Computed values

BaVO2(PO4) (C2) by TASK -> calculated excess of the least direct gap over the band gap in TASK 0.08 eV